DFT results

Calculations on Ta0.89Sr0.11O2.335 glass with r2SCAN (remark: a learned potential made the glass) yield a static dielectric constant of 20.5.
With r²SCAN with HSE06's shift, we obtain for amorphous In63Zn21Sn16 oxide (remark: a learned potential made the glass) a refractive index n at λ = 633 nm of 2.139.